DFT results

r²SCAN+rVV10 run on AuSO4 (P-1, #2) finished: number of 5d electrons per gold atom in filled states = 9.2, centre of gravity of the occupied Au 5d states with respect to the top of the valence band = -2.98 eV, number of 3p electrons per sulfur atom in filled states = 1.3, centre of gravity of the occupied S 3p states with respect to the top of the valence band = -7.95 eV, number of 2p electrons per oxygen atom in filled states = 4.8, centre of gravity of the occupied O 2p states with respect to the top of the valence band = -4.96 eV
r²SCAN run on NaGdAs2O7 (C2) finished: number of 5d electrons per gadolinium atom in filled states = 1.1, centre of gravity of the occupied Gd 5d states with respect to the top of the valence band = -2.62 eV, number of 4f electrons per gadolinium atom in filled states = 7.1, centre of gravity of the occupied Gd 4f states with respect to the top of the valence band = -1.69 eV, number of 4s electrons per arsenic atom in filled states = 0.5, centre of gravity of the occupied As 4s states with respect to the top of the valence band = -8.13 eV
r²SCAN run on Au11CuLa (C2/m, #12) finished: number of 5d electrons per gold atom in filled states = 9.7, gold 5d band centre (filled states only, Fermi level at zero) = -4.44 eV
r²SCAN run on Li2ZrN2 (P-3m1) finished: number of 4d electrons per zirconium atom in filled states = 2.1, centre of gravity of the occupied Zr 4d states with respect to the top of the valence band = -2.86 eV, number of 2p electrons per nitrogen atom in filled states = 4.5, centre of gravity of the occupied N 2p states with respect to the top of the valence band = -2.16 eV
r²SCAN run on Cr2Mo2V5 (P-1, #2) finished: number of 3d electrons per vanadium atom in filled states = 3.9, vanadium 3d band centre (filled states only, Fermi level at zero) = -1.47 eV, number of 4d electrons per molybdenum atom in filled states = 5.4, molybdenum 4d band centre (filled states only, Fermi level at zero) = -2.46 eV, number of 3d electrons per chromium atom in filled states = 5.1, chromium 3d band centre (filled states only, Fermi level at zero) = -1.81 eV
r²SCAN run on Pt4ZrHf2Sb4 (I-42m, #121) finished: number of 5d electrons per hafnium atom in filled states = 3.0, centre of gravity of the occupied Hf 5d states with respect to the top of the valence band = -2.82 eV, number of 4d electrons per zirconium atom in filled states = 3.0, centre of gravity of the occupied Zr 4d states with respect to the top of the valence band = -2.47 eV, number of 5d electrons per platinum atom in filled states = 8.9, centre of gravity of the occupied Pt 5d states with respect to the top of the valence band = -3.91 eV
r²SCAN run on Sc3GaO (Pm-3m) finished: number of 2p electrons per oxygen atom in filled states = 4.9, oxygen 2p band centre (filled states only, Fermi level at zero) = -7.37 eV
r²SCAN+rVV10 run on Bi3ZrLa (Pbcm, #57) finished: number of 5d electrons per lanthanum atom in filled states = 2.1, number of 4f electrons per lanthanum atom in filled states = 0.2, lanthanum 4f band centre (filled states only, Fermi level at zero) = -1.46 eV, number of 4d electrons per zirconium atom in filled states = 3.1, zirconium 4d band centre (filled states only, Fermi level at zero) = -1.81 eV, number of 6s electrons per bismuth atom in filled states = 1.7